First-principles data

non-crystalline In–Ga–Zn oxide with [In]:[Ga]:[Zn] = 3:1:1, In atom (bonded to 5 O; 3.54 Å from the defect) at an O vacancy (charge 0; the missing O was bonded to 2 In and 1 Zn; nearest metals In at 1.3 Å, In at 2.2 Å, Zn at 2.8 Å, Ga at 3.2 Å and In at 3.5 Å) by DFT (r2SCAN) (remark: not checked against measurements; a learned potential made the glass; includes a lasting rearrangement of the glass; with the core hole its sign may differ) → initial-state In 1s binding-energy shift (relative to its element's mean in the defect-free film) -0.27 eV, initial-state In 1s binding-energy shift (relative to the same atom without the defect) -0.15 eV
InGaZnO4 in the amorphous phase, In atom (with a share of the trapped electrons; neighbours O at 2.06, 2.15 and 2.16 Å; nearest metal In at 2.87 Å; 3.64 Å from the defect) at an O vacancy holding one H (charge -1; as H on metal; the missing O was bonded to 2 In and 1 Zn; nearest metals In at 2.0 Å, In at 2.1 Å, Zn at 2.4 Å, Ga at 2.8 Å and Ga at 2.9 Å) by DFT (r2SCAN) (remark: not checked against measurements; a learned potential made the glass; metals trap two of the electrons, and in HSE06 such forms are almost never as stable as charge +1; without the cell's charged background, about 0.2 eV higher per unit of positive charge; with the core hole its sign may differ) → initial-state In 1s binding-energy shift (relative to its element's mean in the defect-free film) -0.02 eV, initial-state In 1s binding-energy shift (relative to the same atom without the defect) 0.20 eV
non-crystalline In–Ga–Zn oxide with [In]:[Ga]:[Zn] = 2:1:1, In atom (bonded to 5 O; 3.68 Å from the defect) at interstitial H (charge -1; as H on metal; nearest metals Ga at 1.9 Å, In at 2.0 Å, Zn at 2.5 Å, In at 3.0 Å and In at 3.1 Å) by DFT (r2SCAN) (remark: not checked against measurements; a learned potential made the glass; usually not the lowest form at this charge; without the cell's charged background, about 0.2 eV higher per unit of positive charge; with the core hole its sign may differ) → initial-state In 1s binding-energy shift (relative to its element's mean in the defect-free film) 0.17 eV, initial-state In 1s binding-energy shift (relative to the same atom without the defect) -0.05 eV
amorphous In-Ga-O with In:Ga = 1:1, In atom (bonded to 5 O and 1 H; to 5 O without the defect; 1.99 Å from the defect) at an O vacancy holding one H (charge +1; as H on metal; the missing O was bonded to 3 In; nearest metals In at 2.0 Å, In at 2.2 Å, In at 2.5 Å, Ga at 3.4 Å and In at 3.4 Å) by DFT (r2SCAN) (remark: not checked against measurements; a learned potential made the glass; without the cell's charged background, about 0.2 eV higher per unit of positive charge; with the core hole its sign may differ) → initial-state In 1s binding-energy shift (relative to its element's mean in the defect-free film) 0.45 eV, initial-state In 1s binding-energy shift (relative to the same atom without the defect) 0.54 eV
non-crystalline In–Ga–Zn oxide with [In]:[Ga]:[Zn] = 2:3:1, In atom (bonded to 5 O; to 6 O without the defect; 2.26 Å from the defect) at an O vacancy (charge 0; the missing O was bonded to 1 In and 2 Ga; nearest metals Ga at 1.5 Å, Ga at 1.5 Å, In at 2.3 Å, Ga at 2.7 Å and Ga at 3.5 Å) by DFT (r2SCAN) (remark: not checked against measurements; a learned potential made the glass; with the core hole its sign may differ) → initial-state In 1s binding-energy shift (relative to its element's mean in the defect-free film) 0.70 eV, initial-state In 1s binding-energy shift (relative to the same atom without the defect) 0.43 eV
non-crystalline In–Ga–Zn oxide with [In]:[Ga]:[Zn] = 10:1:1, In atom (bonded to 5 O; to 6 O without the defect; 2.51 Å from the defect) at an O vacancy (charge +2; the missing O was bonded to 4 In; nearest metals In at 2.2 Å, In at 2.5 Å, In at 2.6 Å, In at 2.6 Å and In at 3.7 Å) by DFT (r2SCAN) (remark: not checked against measurements; a learned potential made the glass; without the cell's charged background, about 0.2 eV higher per unit of positive charge; with the core hole its sign may differ) → initial-state In 1s binding-energy shift (relative to its element's mean in the defect-free film) 0.26 eV, initial-state In 1s binding-energy shift (relative to the same atom without the defect) 0.27 eV
amorphous In-Zn-O with In:Zn = 1:1, In atom (bonded to 5 O; to 6 O without the defect; 2.69 Å from the defect) at an O vacancy (charge 0; the missing O was bonded to 3 In and 1 Zn; nearest metals Zn at 1.8 Å, In at 2.0 Å, In at 2.5 Å, In at 2.7 Å and Zn at 2.8 Å) by DFT (r2SCAN) (remark: not checked against measurements; a learned potential made the glass; with the core hole its sign may differ) → initial-state In 1s binding-energy shift (relative to its element's mean in the defect-free film) -0.15 eV, initial-state In 1s binding-energy shift (relative to the same atom without the defect) 0.07 eV
non-crystalline In–Ga–Zn oxide with [In]:[Ga]:[Zn] = 1:2:1, In atom (bonded to 5 O; 3.41 Å from the defect) at an O vacancy holding one H (charge +1; as H on metal; the missing O was bonded to 1 In and 2 Ga; nearest metals Ga at 1.9 Å, In at 2.0 Å, Ga at 2.9 Å, In at 3.1 Å and Zn at 3.3 Å) by DFT (r2SCAN) (remark: not checked against measurements; a learned potential made the glass; includes a lasting rearrangement of the glass; without the cell's charged background, about 0.2 eV higher per unit of positive charge; with the core hole its sign may differ) → initial-state In 1s binding-energy shift (relative to its element's mean in the defect-free film) 0.34 eV, initial-state In 1s binding-energy shift (relative to the same atom without the defect) 0.06 eV
non-crystalline In–Ga–Zn oxide with [In]:[Ga]:[Zn] = 3:1:2, In atom (with a share of the trapped electrons; neighbours O at 2.15, 2.20, 2.24, 2.25 and 2.27 Å; nearest metal In at 3.13 Å; 1.78 Å from the defect) at an O vacancy (charge 0; the missing O was bonded to 3 In; nearest metals In at 1.8 Å, In at 1.8 Å, In at 2.1 Å, Ga at 3.6 Å and Zn at 3.7 Å) by DFT (r2SCAN) (remark: not checked against measurements; a learned potential made the glass; with the core hole its sign may differ) → initial-state In 1s binding-energy shift (relative to its element's mean in the defect-free film) 0.46 eV, initial-state In 1s binding-energy shift (relative to the same atom without the defect) 0.68 eV
In2O3 in the amorphous phase, In atom (bonded to 6 O; to 5 O without the defect; 3.42 Å from the defect) at an O vacancy holding one H (charge +1; as H on metal; the missing O was bonded to 4 In; nearest metals In at 1.8 Å, In at 2.6 Å, In at 2.6 Å, In at 3.6 Å and In at 3.6 Å) by DFT (r2SCAN) (remark: not checked against measurements; a learned potential made the glass; includes a lasting rearrangement of the glass; without the cell's charged background, about 0.2 eV higher per unit of positive charge; with the core hole its sign may differ) → initial-state In 1s binding-energy shift (relative to its element's mean in the defect-free film) -0.01 eV, initial-state In 1s binding-energy shift (relative to the same atom without the defect) -0.26 eV
non-crystalline In–Ga–Zn oxide with [In]:[Ga]:[Zn] = 4:1:1, In atom (bonded to 6 O; to 5 O without the defect; 2.72 Å from the defect) at an O vacancy (charge +2; the missing O was bonded to 4 In; nearest metals In at 2.2 Å, In at 2.2 Å, In at 2.7 Å, In at 3.4 Å and In at 3.7 Å) by DFT (r2SCAN) (remark: not checked against measurements; a learned potential made the glass; includes a lasting rearrangement of the glass; without the cell's charged background, about 0.2 eV higher per unit of positive charge; with the core hole its sign may differ) → initial-state In 1s binding-energy shift (relative to its element's mean in the defect-free film) 0.00 eV, initial-state In 1s binding-energy shift (relative to the same atom without the defect) 0.03 eV
non-crystalline In–Ga–Zn oxide with [In]:[Ga]:[Zn] = 4:2:3, In atom (bonded to 5 O; to 6 O without the defect; 2.47 Å from the defect) at an O vacancy holding two H (charge +2; as one H on metal and a hydroxyl; the missing O was bonded to 3 In; nearest metals In at 2.1 Å, In at 2.5 Å, Zn at 2.8 Å, In at 2.9 Å and Zn at 3.4 Å) by DFT (r2SCAN) (remark: not checked against measurements; a learned potential made the glass; without the cell's charged background, about 0.2 eV higher per unit of positive charge; with the core hole its sign may differ) → initial-state In 1s binding-energy shift (relative to its element's mean in the defect-free film) 0.29 eV, initial-state In 1s binding-energy shift (relative to the same atom without the defect) 0.20 eV
non-crystalline In–Ga–Zn oxide with [In]:[Ga]:[Zn] = 5:1:3, In atom (bonded to 6 O; to 5 O without the defect; 2.67 Å from the defect) at interstitial H (charge -1; as a hydroxyl; nearest metals Zn at 2.4 Å, In at 2.6 Å, Zn at 2.6 Å, In at 2.7 Å and Zn at 2.9 Å) by DFT (r2SCAN) (remark: not checked against measurements; a learned potential made the glass; it may ionize in a larger cell; metals trap two of the electrons, and in HSE06 such forms are almost never as stable as charge +1; includes a lasting rearrangement of the glass; without the cell's charged background, about 0.2 eV higher per unit of positive charge; with the core hole its sign may differ) → initial-state In 1s binding-energy shift (relative to its element's mean in the defect-free film) -0.31 eV, initial-state In 1s binding-energy shift (relative to the same atom without the defect) -0.08 eV
amorphous In-Ga oxide (In:Ga = 1:5), In atom (bonded to 6 O; 3.26 Å from the defect) at interstitial H (charge +1; as a hydroxyl; nearest metals Ga at 2.3 Å, Ga at 2.4 Å, Ga at 2.5 Å, In at 3.1 Å and In at 3.2 Å) by DFT (r2SCAN) (remark: not checked against measurements; a learned potential made the glass; without the cell's charged background, about 0.2 eV higher per unit of positive charge; with the core hole its sign may differ) → initial-state In 1s binding-energy shift (relative to its element's mean in the defect-free film) -0.06 eV, initial-state In 1s binding-energy shift (relative to the same atom without the defect) 0.25 eV
amorphous In-Zn oxide (In:Zn = 1:5), In atom (bonded to 5 O and 1 H; to 5 O without the defect; 2.07 Å from the defect) at interstitial H (charge -1; as H on metal; nearest metals Zn at 1.6 Å, In at 2.1 Å, Zn at 2.6 Å, Zn at 3.2 Å and Zn at 3.2 Å) by DFT (r2SCAN) (remark: not checked against measurements; a learned potential made the glass; usually not the lowest form at this charge; without the cell's charged background, about 0.2 eV higher per unit of positive charge; with the core hole its sign may differ) → initial-state In 1s binding-energy shift (relative to its element's mean in the defect-free film) 0.10 eV, initial-state In 1s binding-energy shift (relative to the same atom without the defect) -0.12 eV
non-crystalline In–Ga–Zn oxide with [In]:[Ga]:[Zn] = 3:2:1, In atom (bonded to 6 O; 3.27 Å from the defect) at interstitial H (charge -1; as H on metal; nearest metals Ga at 1.8 Å, In at 2.0 Å, Zn at 2.4 Å, In at 2.5 Å and Ga at 2.8 Å) by DFT (r2SCAN) (remark: not checked against measurements; a learned potential made the glass; usually not the lowest form at this charge; includes a lasting rearrangement of the glass; without the cell's charged background, about 0.2 eV higher per unit of positive charge; with the core hole its sign may differ) → initial-state In 1s binding-energy shift (relative to its element's mean in the defect-free film) 0.09 eV, initial-state In 1s binding-energy shift (relative to the same atom without the defect) -0.10 eV